Simulation summary

According to r2SCAN+rVV10, amorphous hafnium lanthanum silicon oxide (Hf0.58La0.21Si0.21O1.895) (remark: a learned potential made the glass) has a mass density of 7.42 g/cm^3.

According to r2SCAN+rVV10, amorphous hafnium scandium oxide (Hf0.65Sc0.35O1.825) (remark: a learned potential made the glass; this method failed its lab check; its conductivities tend to be low) has an Allen–Feldman (AF) thermal conductivity at T = 300 K of 0.863 W m-1 K-1 and a thermal diffusivity α at 300 K of 0.340 mm²/s.

According to r2SCAN+rVV10, amorphous indium aluminum hafnium oxide (In0.74Al0.13Hf0.13O1.565) (remark: a learned potential made the glass; this method failed its lab check; its conductivities tend to be low) has a harmonic (Allen-Feldman) thermal conductivity at 600 K of 0.893 W m-1 K-1.

At the r2SCAN+rVV10 level, amorphous zirconium lanthanum silicon oxide (Zr0.5La0.38Si0.12O1.81) (remark: a learned potential made the glass; this method failed its lab check; its conductivities tend to be low) shows a harmonic (Allen-Feldman) thermal conductivity at 600 K of 0.911 W m-1 K-1.

According to r2SCAN+rVV10, an amorphous solid of 35.0% As, 65.0% Se by atoms (remark: a learned potential made the glass) has a specific heat capacity in the harmonic approximation at 100 K of 0.226 kJ/(kg K), a specific heat capacity in the harmonic approximation at 150 K of 0.268 kJ/(kg K), a specific heat capacity in the harmonic approximation at 200 K of 0.289 kJ/(kg K), a specific heat capacity in the harmonic approximation at 250 K of 0.300 kJ/(kg K), a specific heat capacity in the harmonic approximation at 300 K of 0.306 kJ/(kg K) and a specific heat capacity in the harmonic approximation at 400 K of 0.312 kJ/(kg K).

According to r2SCAN+rVV10, amorphous silicon calcium aluminum oxide (Si0.36Ca0.35Al0.29O1.505) (remark: a learned potential made the glass) has a high-frequency dielectric constant of 2.68 and a static dielectric constant (electronic + ionic) of 8.30.

At the r2SCAN+rVV10 level, amorphous Si72Ca28 oxynitride with 17% N (remark: a learned potential made the glass) shows a minimum thermal conductivity κ_min at 300 K from the Cahill model of 1.1 W m-1 K-1, a Cahill-Pohl minimum thermal conductivity at high temperature of 1.3 W m-1 K-1, a longitudinal sound speed c_L of 6.14 km s⁻¹ and a transverse speed of sound of 3.42 km s⁻¹.

At the r2SCAN level, amorphous Fe76B12Hf12 (remark: a learned potential made the glass) shows a specific heat capacity in the harmonic approximation at 100 K of 0.196 kJ/(kg K), a specific heat capacity in the harmonic approximation at 150 K of 0.265 kJ/(kg K), a specific heat capacity in the harmonic approximation at 200 K of 0.304 kJ/(kg K), a specific heat capacity in the harmonic approximation at 250 K of 0.327 kJ/(kg K), a specific heat capacity in the harmonic approximation at 300 K of 0.341 kJ/(kg K) and a specific heat capacity in the harmonic approximation at 400 K of 0.358 kJ/(kg K).

According to r2SCAN+rVV10, amorphous hafnium aluminum zirconium oxide (Al/(Hf+Al+Zr) = 0.2, Zr/(Hf+Al+Zr) = 0.2) (remark: a learned potential made the glass) has a mean Born effective charge (BEC) on aluminum atoms of 3.05 e, a mean Born effective charge (BEC) on hafnium atoms of 4.97 e, a mean Born effective charge (BEC) on oxygen atoms of -2.43 e and a mean Born effective charge (BEC) on zirconium atoms of 5.07 e.

At the r2SCAN+rVV10 level, amorphous barium zirconium lanthanum oxide (Ba0.37Zr0.32La0.31O1.475) (remark: a learned potential made the glass) shows a high-frequency dielectric constant of 3.95 and a static dielectric constant (electronic + ionic) of 20.6.

At the r2SCAN+rVV10 level, amorphous titanium niobium lanthanum oxide (Ti0.53Nb0.37La0.1O2.135) (remark: a learned potential made the glass) shows a minimum thermal conductivity κ_min at 300 K from the Cahill model of 0.99 W m-1 K-1, a Cahill-Pohl minimum thermal conductivity at high temperature of 1.1 W m-1 K-1, a longitudinal sound speed c_L of 5.37 km s⁻¹ and a transverse speed of sound of 2.85 km s⁻¹.

According to r2SCAN+rVV10, amorphous niobium titanium silicon tellurium oxide (Nb0.62Ti0.2Si0.07Te0.11O2.31) (remark: a learned potential made the glass) has a minimum thermal conductivity κ_min at 300 K from the Cahill model of 0.86 W m-1 K-1, a Cahill-Pohl minimum thermal conductivity at high temperature of 0.95 W m-1 K-1, a longitudinal sound speed c_L of 4.70 km s⁻¹ and a transverse speed of sound of 2.62 km s⁻¹.

At the r2SCAN+rVV10 level, a-La-Y-O (cation ratio La:Y = 61:39) (remark: a learned potential made the glass) shows a mass density of 5.75 g/cm^3.

According to r2SCAN+rVV10, amorphous aluminum titanium oxide (Al0.51Ti0.49O1.745) (remark: a learned potential made the glass) has a mass density of 3.58 g/cm^3.

According to r2SCAN, Ca-Ti-Zr-Ni metallic glass (21 at.% Ti, 18 at.% Zr and 7 at.% Ni, balance Ca) (remark: a learned potential made the glass; the alloy has partly unmixed; this method failed its lab check) has a total thermal conductivity (T = 100 K) of 1.88 W m-1 K-1, a total thermal conductivity (T = 150 K) of 2.68 W m-1 K-1, a total thermal conductivity (T = 200 K) of 3.47 W m-1 K-1, a total thermal conductivity (T = 250 K) of 4.25 W m-1 K-1, a total thermal conductivity (T = 400 K) of 6.59 W m-1 K-1 and a total thermal conductivity (T = 500 K) of 8.13 W m-1 K-1.

At the r2SCAN with HSE06's shift level, amorphous In50Zn30Si13Al7 oxide (remark: a learned potential made the glass) shows a RI at 633 nm of 1.967.